Compound, Symmetry, Case, Functional, Remark, Result, experiment
Si2STe3, "Cm, #8", -, rVV10, -, calculated bandgap 0.29 eV, -
HfMo2N, "Cmmm, #65", -, PBEsol+DMFT, -, largest paramagnetic-state d-shell local moment at long times 0.108 μB; maximum short-time (τ = 0) d-shell moment 1.757 μB; quasiparticle mass enhancement factor m*/m_b 1.096, -
Rb2AgSb, "Cmcm, #63", -, rev-vdW-DF2, doubtful, orientationally averaged effective hole mass (harmonic average) 2.509 m₀, -
Cs3RbTe2, "P-4m2, #115", (001) in-plane biaxial strain of +0.75%, r2SCAN+D3(BJ), -, calculated smallest valence-to-conduction band gap at the same k-point 2.227 eV, -
Ti3Ir2CoAl3, "P-62m, #189", -, r2SCAN, -, V/N 14.6 Å³ per atom, -
Ba2IrNiO6, "Fm-3m, #225", -, HSE06, -, V/N 13.0 Å³ per atom, -
NaIrS2, R-3m, -, RPA@r2SCAN, -, ΔE_f -0.89 eV per atom, -
CoNi3F4Br4, "Cm, #8", -, r2SCAN, not the ground state; doubtful, orientationally averaged effective hole mass (harmonic average) 4.645 m₀, -
Ca4Bi6O13, Amm2, -, LDA, -, electron effective mass m* 0.37 m₀, -
chalcopyrite zinc silicon phosphide, "I-42d, #122", "-3% [110] uniaxial strain, lateral dimensions fixed", PET-OMat-S (machine-learned potential), -, energy difference ΔE with respect to the unstrained lattice 9.677 meV per atom; σ_uniaxial (tensile > 0) -5.450 GPa, -
Ca4TaNbN6, "C2, #5", -, mBEEF, doubtful: this method may have relaxed the cell to another structure than the given one, calculated smallest valence-to-conduction band gap at the same k-point 2.174 eV, -
Cd2MnI5Cl, Cm, +1.5% uniaxial strain along [100], LDA, -, V/N 30.1 Å³ per atom, -
PtCu3, "Pm-3m, #221", (001) in-plane biaxial strain of +2.4%, r2SCAN-L, -, calculated bandgap 0.00 eV, "unstrained PtCu3 (ordered L1_2, Pm-3m): band gap 0 eV (metallic, no gap)"
Pd5PtCu2, "I4/mmm, #139", -, HSE06, -, V/N 14.2 Å³ per atom, -
Ba10SbP7, "C2, #5", -, PBEsol, -, ΔE_f -1.07 eV per atom, -
Rb2PtTe2, Immm, -, optB86b-vdW, -, calculated bandgap 0.87 eV, -